Computed values

GaAl₅P₄As₂ in Cm, under biaxial strain of -2% in the (001) plane by r2SCAN+rVV10 (remark: doubtful) → electron effective mass m* 0.39 m₀
KYHfTiO₆ in F4̄3m, at 4 GPa by mBJ → electron effective mass m* 0.64 m₀
BaAg₂HfTeS₂Se in P1 by PBEsol → electron effective mass m* 0.94 m₀
C5H3I2N in Fmm2, at 1 GPa by AK13 (remark: doubtful) → electron effective mass m* 6.76 m₀